Simulation summary

crystal & space group & system & method & remark & result \\
\hline
gas-phase reaction MoH2Cp2 + SiH(NH2)3 → MoH3Cp + Si(NH2)3(cyclo[CHCHCHCHCH]) & - & second reactant: a molecular model of a hydride on nitride; surface modeled: silicon nitride & ωB97X-D3(BJ) & - & d(Mo-C) for the reacting bond of reactant 1 2.22 angstrom; Mo-C Mayer BO (reacting bond, reactant 1) 2.41; atomic charge of Mo in the first reactant from Hirshfeld population analysis 0.35 e; d(Si–H) of the reacting bond in the second reactant 1.49 angstrom; second-reactant Mayer bond order for the Si–H bond that undergoes reaction 0.95; charge on the silicon centre in the second reactant by Hirshfeld partitioning 0.42 e \\
an extra Zr atom in amorphous Si3N4 & - & charge +4, Fermi level at mid-gap, mean over cells' lowest sites & r²SCAN+rVV10 on r²SCAN geometries & not checked against measurements; a learned potential made the glass; the guest binds to a flaw of the glass in some cells & solution energy relative to bulk Zr 2.62 eV; solution energy relative to an isolated Zr atom -3.34 eV \\
non-crystalline Hf$_2$Si$_2$O$_5$N$_2$ & - & reaction Hf-O + HBr → Hf-Br + H-O of one molecule with one Hf-O bond, at one 2.24 Å bond picked for a low product, with the attacked Hf bonded to 6 O, and the leaving O to 1 Si and 2 Hf at angles of 98° and 142° to the bond & r²SCAN on r²SCAN+rVV10 geometries & the same calculation in r2SCAN+rVV10 missed its lab check on reaction energies; a learned potential made the glass; other bonds change too; the search is unsure in glasses with a metal; the molecule splits at another bond first & product-state energy with the free molecule plus empty glass as the zero of energy (negative = more stable) -0.82 eV \\
product complex of the gas-phase ligand exchange WOF4 + Al(N(CH3)2)3 → WO(N(CH3)2)F3 + Al(N(CH3)2)2F & - & singlet & ωB97X-D3(BJ) & - & W-F internuclear distance for the bond broken in going from reactants to products 4.14 angstrom; tungsten-fluorine bond order from Mayer analysis for the bond that the reaction breaks 0.00; Al-N internuclear distance for the bond broken in going from reactants to products 1.95 angstrom; aluminum-nitrogen bond order from Mayer analysis for the bond that the reaction breaks 0.61; separation of the tungsten and nitrogen atoms between which the reaction forms a bond 2.14 angstrom; bond order (Mayer) of the W–N bond formed on going from reactants to products 0.70 \\
fcc Rh(111) / melt-quenched W$_2$N (≈ 10 Å) / fcc Rh(111) trilayer & - & mean of 3 small samples, listed from the bottom up, close-packed rows parallel, the two leads aligned & r2SCAN & this method missed its lab check; a learned potential made the glass; it has moments that may be an artifact & rigid W$_{sep}$ at the weakest rigid cut 3.73 J/m²; relaxed work of separation at the weakest rigid cut 3.55 J/m² \\
rhombohedral Sb$_2$Te$_3$ & - & calcium at the antimony position & DD-RSH-CAM + a hydrogenic model with r²SCAN's band mass & an unsure finite-size correction; spin-orbit coupling matters here, and is left out; this method missed its lab check & (0/−) charge transition level above the VBM 0.00 eV; (0/−) charge transition level below the CBM 0.28 eV \\
orthorhombic TiSi$_2$ & Fddd & free-standing (111) slab, 0.87 nm thick,, with a the shortest axis and c the longest, 14 atomic layers, both faces Si-terminated and cut 0.28 Å above the next Si layer, with 4.4 H atoms/nm² adsorbed in an ordered layer on the top face & PBEsol on rescaled r²SCAN geometries & this method missed its lab check on elements' work functions & electron work function W, mean of the top and bottom sides 4.79 eV \\
CH3OH adsorbed on Mo(321) precovered with 2.4 (Cp) per nm² & - & 1.67 nm² cell & RPBE//rev-vdW-DF2 & the same calculation in rev-vdW-DF2 missed its lab check on clean surfaces; the layer has a lower arrangement that the search missed; the clean surface's cell may differ in width & shift in adsorption energy vs. the clean surface (positive if weaker) 0.61 eV \\
amorphous indium-zinc oxide (5:1 In:Zn) & - & In atom (neighbours O at 2.08, 2.09, 2.12, 2.17 and 2.19 Å; nearest metal Zn at 3.26 Å; 2.47 Å from the defect) at an O vacancy (charge +2; the missing O was bonded to 3 In; nearest metals In at 2.5 Å, In at 2.6 Å, In at 2.6 Å, In at 3.4 Å and In at 3.4 Å) & HSE06 on r²SCAN geometries & such values missed their lab check, which had only other elements; a learned potential made the glass; the sign means little, as η is near 1 & ¹¹⁵In quadrupole coupling C_Q (eQV_zz/h) -96 MHz; quadrupolar asymmetry parameter η$_Q$ 0.99 \\
non-crystalline La$_2$Si$_2$O$_7$ & - & reaction La-O + NH3 → La-NH2 + H-O of one molecule with one La-O bond, at one 2.36 Å bond picked for a low transition state, with the attacked La bonded to 7 O, and the leaving O to 3 La at angles of 109° and 110° to the bond & r²SCAN on r²SCAN+rVV10 geometries & not checked against measurements; a learned potential made the glass; other bonds change too; the search is unsure in glasses with a metal & energy of the molecular precursor state relative to the gas-phase molecule plus the empty glass 0.30 eV \\
α-cristobalite SiO$_2$(101) slab with 4.9 single Si–OH groups per square nanometer of surface & - & reaction O-H* + SnCl4 → O-SnCl3* + HCl (first ligand exchange), 1.63 nm² cell & rev-vdW-DF2//r²SCAN+rVV10 & r2SCAN+rVV10 missed its lab check on barriers & energy barrier relative to the adsorbed reactants 0.84 eV; energy of the transition state with respect to the infinitely separated reactants 0.30 eV; reverse activation barrier E$_a$,r with respect to the adsorbed products 0.31 eV; largest energy rise from any state to any later state along the reaction coordinate, including product desorption 0.91 eV \\
amorphous multicomponent oxide with In, Ga and Zn cations in a mole ratio of 5:1:6 & - & O atom (bonded to 2 In and 3 Zn; 3.85 Å from the defect) at interstitial H (charge +1; as a hydroxyl; nearest metals Ga at 2.6 Å, In at 2.7 Å, In at 2.8 Å, In at 2.9 Å and Zn at 3.3 Å) & LAK on r²SCAN geometries & such values missed their lab check; a learned potential made the glass & electric quadrupole coupling constant C_Q of the O-17 nucleus 2.63 MHz \\
additional B atom in a-WN & - & in one cell, at the most stable site, with nearby atoms W 2.05, W 2.13, W 2.29, W 2.30, W 2.38, W 2.52 Å away, without zero-point energy & PBEsol on rescaled r²SCAN geometries & not checked against measurements; a most stable site has a host atom moved to another place, and a lower one may have been missed; a learned potential made the glass & ΔE$_{sol}$ per atom at the most stable site, referenced to α-B (rhombohedral) -0.22 eV \\
trigonal Ta$_2$C & P-3m1 & iridium diffusion via vacancies, on Ta's site, paired with a vacancy of Ta & PBEsol on r²SCAN geometries & not checked against measurements; the host rearranges differently round the pair and the lone vacancy & vacancy–solute binding energy, positive for attraction 0.76 eV \\
vacancy-compensated Ca-doped ZrO$_2$ (monoclinic, P21/c) with 6.25% Ca on cation sites and 3.12% vacancies on O sites & - & clamped to the polar phase's (001) plane at +2% biaxial strain, in its own lowest orientation, one quasi-random Zr30Ca2O62 cell & PBEsol & not checked against measurements; the polar phase is strongly distorted & energy difference from the polar Pca2_1 film, E − E$_{film}$(Pca2_1) -66.9 meV per formula unit \\
InAlP2 & P-4m2 & Ru on Al's site, with the pure elements as reservoirs & rev-vdW-DF2 with HSE06 band edges & not checked against measurements & formation energy (E$_F$ = E$_g$/2) 2.57 eV; favoured charge state with the Fermi energy at the middle of the band gap 0.00 e \\
unsupported 2-cation-layer (111) slab cleaved from ferroelectric o-HfO$_2$ (Pca21) & - & polar axis c, 1×2 cell, with 1 × (O²⁻ added on the positive face and O²⁻ taken off on the negative face) per 90 Å² cell, faces named by its polarization as cut & r²SCAN on r²SCAN+rVV10 geometries & not checked against measurements; the film left that phase as it relaxed, and what it became depends on the search & surface excess energy per unit area relative to the parent crystal, averaged over both sides 1.204 J/m²; E$_{rel}$ (reference: bulk monoclinic P21/c) 905.9 meV per cation; surface charge-pair formation energy E$_f$ with respect to the clean film (per pair, negative when favoured) -1.774 eV; vacuum level offset ΔE$_{vac}$ (positive polar face minus negative polar face) 0.03 eV \\
cubic NbN & Fm-3m & under a constant hydrostatic pressure of 8 GPa, in tension along [100], other stresses relaxed, stress and strain counted from the hydrostatic state & RPBE & not checked against measurements; in r2SCAN the structure is unstable, or nearly so, even before it's strained; earlier instabilities weren't tested & ideal strength in tension (first peak of the true stress vs. strain curve) 31.1 GPa; critical engineering strain ε$_c$ at peak tensile stress 12.5 % \\
Al(CH$_3$)$_3$* dissociation to Al(CH$_3$)$_2$* and CH$_3$* on Al–Rh-terminated RhAl(110) with an adlayer of 15.8 Al atoms nm⁻² & - & 1.01 nm² cell & rev-vdW-DF2 & this method puts whole depositions too far uphill; the surface itself rearranges & ΔE$_r$ (each adsorbed species calculated separately) -0.16 eV \\
amorphous multicomponent oxide with In, Ga and Zn cations in a mole ratio of 2:1:1 & - & O atom (neighbours In at 2.16 Å (which has 6 O), In at 2.20 Å (4 O), In at 2.30 Å (6 O), In at 2.32 Å (6 O); 3.62 Å from the defect) at an O vacancy holding one H (charge 0; as H on metal; the missing O was bonded to 3 In and 1 Zn; nearest metals In at 2.0 Å, In at 2.1 Å, In at 2.4 Å, Zn at 2.5 Å and Zn at 3.5 Å) & HSE06 on r²SCAN geometries & not checked against measurements; a learned potential made the glass; it may ionize in a larger cell; this form is never the stable one in HSE06 & Fermi contact coupling A$_{iso}$ of ¹⁷O -74.1 MHz; principal value of A(¹⁷O) with the smallest magnitude -63.2 MHz; intermediate-magnitude principal value of the ¹⁷O hyperfine tensor -64.0 MHz; largest-magnitude principal value of the ¹⁷O hyperfine tensor -95.1 MHz \\
the gas-phase protolysis SnH(CH3)3 + H2 → SnH2(CH3)2 + CH4 & - & - & transition-state theory with Eckart tunneling on PBE0-D3(BJ)//ωB97X-D3(BJ) & the same calculation in ωB97M-V missed its lab check on rates & decadic logarithm of the reaction rate constant in cm³ per molecule per second at 100 °C in the high-pressure limit -45.8; decadic logarithm of the reaction rate constant in cm³ per molecule per second at 200 °C in the high-pressure limit -39.4; decadic logarithm of the reaction rate constant in cm³ per molecule per second at 300 °C in the high-pressure limit -34.8; decadic logarithm of the reaction rate constant in cm³ per molecule per second at 400 °C in the high-pressure limit -31.4 \\
amorphous multicomponent oxide with In, Ga and Zn cations in a mole ratio of 1:1:2 & - & In atom (bonded to 5 O; to 6 O without the defect; 2.36 Å from the defect) at an O vacancy (charge +2; the missing O was bonded to 2 In and 2 Zn; nearest metals Zn at 2.3 Å, In at 2.3 Å, In at 2.4 Å, Zn at 2.9 Å and Zn at 3.2 Å) & LAK on r²SCAN geometries & such values missed their lab check, which had only other elements; a learned potential made the glass; includes a lasting rearrangement of the glass & ¹¹⁵In quadrupole coupling C_Q (eQV_zz/h) 210 MHz \\
reconstructed, unterminated β-Si$_3$N$_4$(0001) slab & - & one impact of a neutral 25 eV O atom, incident along the normal, aimed at a point 0.1 Å from the highest Si atom, on a line that passes 0.10 Å from Si 0.6 Å below the top and 1.66 Å from N at the top, slab at 0 K, at the moment of the greatest force on the projectile & RPBE on r²SCAN geometries & not checked against measurements; one trajectory, not a mean & potential energy relative to the slab at rest and the projectile at infinity 17.77 eV \\
wurtzite BeO & P6$_3$mc & hydrogen at an interstitial site next to a missing beryllium atom, charge -1, Cs symmetry, local vibrational mode: the highest of 3, mainly a stretch of O-H & RPBE at r²SCAN's lattice & - & harmonic vibrational frequency 3119 cm⁻¹ \\
amorphous indium-zinc oxide (2:1 In:Zn) & - & O atom (bonded to 3 In; 3.43 Å from the defect) at an O vacancy holding one H (charge -1; as H on metal; the missing O was bonded to 2 In and 2 Zn; nearest metals Zn at 1.8 Å, In at 1.8 Å, Zn at 2.3 Å, In at 2.3 Å and Zn at 3.3 Å) & HSE06 on r²SCAN geometries & such values missed their lab check; a learned potential made the glass; the structure isn't a minimum in HSE06; it may ionize in a larger cell; metals trap two of the electrons, and in HSE06 such forms are almost never as stable as charge +1 & electric quadrupole coupling constant C_Q of the O-17 nucleus 4.22 MHz \\
reactant complex (RC) for the abstraction Ta(CH$_3$O)$_5$(g) + F(g) → Ta(CH$_3$O)$_4$(HCHO)(g) + HF(g) & - & doublet & ωB97M-V//ωB97X-D3(BJ) & not checked against measurements & relative enthalpy at 298 K (vs. separated reactants) -231.5 kJ mol⁻¹ \\
cubic PtAl$_2$ & Fm-3m & iridium at the aluminum position, rich limits set by the pure elements or spontaneous vacancies, ignoring other compounds & r2SCAN & not checked against measurements & dissolution energy of Ir from bulk Ir (Pt-rich) 0.27 eV; dissolution energy of Ir from bulk Ir (Al-rich) 1.72 eV \\
gaseous BaS & - & name: barium monosulfide & binary-encounter-Bethe (BEB) theory on G0W0 levels//ωB97X-D3(BJ) & this method missed its lab check; too low, as an outer core shell is left out & maximum of the total ionization cross section σ$_{ion}$(E) for electron collisions 17.4 Å² \\
N_O with added H near the a-Al$_2$O$_3$/a-InGa$_3$Zn$_2$O$_8$ interface & - & 2.5 Å into the amorphous InGa3Zn2O8 from interface 1 & HSE06 & one site in one model; the passivant doesn't stay bonded at the defect & net magnetic moment (spin only) in charge state +1 1 Bohr magnetons; Hirshfeld spin population of the most spin-polarized atom, N, charge state +1 0.79 Bohr magnetons \\
CH$_3$CHCH$_2$ on the Si-terminated PtSi(011) surface (axes b < a < c) with a precoverage of 15.8 Si per nm² & - & 1.58 nm² cell & RPBE//rev-vdW-DF2 & the same calculation in rev-vdW-DF2 missed its lab check on clean surfaces; the surface itself rearranges; the search may have missed a lower arrangement of the layer & adsorption energy E$_{ads}$ (negative = bound) -1.00 eV; shift in adsorption energy vs. the clean surface (positive if weaker) 0.09 eV \\
GaAs & - & technetium at the gallium position, charge 0, atom: As with 1 Tc at 2.39 Å and 3 Ga at 2.47 Å, 2.4 Å from the defect & r2SCAN & - & ground-state Bader charge of As -0.56 e; Δq$_{Bader}$(As) relative to the pristine bulk 0.11 e \\
splitting of surface-bound CH$_2$CHCHC into surface-bound CHCHCHC and one hydrogen adatom on the molybdenum/silicon-terminated (110) face of tetragonal MoSi$_2$ & - & - & harmonic transition-state theory on r²SCAN+rVV10//rev-vdW-DF2 & the same calculation in rev-vdW-DF2 missed its lab check on barriers & log10 of the forward rate constant in s⁻¹ at 200 °C 6.8; log10 of the forward rate constant in s⁻¹ at 300 °C 7.9; log10 of the forward rate constant in s⁻¹ at 400 °C 8.7; log10(k$_{rev}$/s⁻¹) at 300 °C, per site at unit coverages 7.8 \\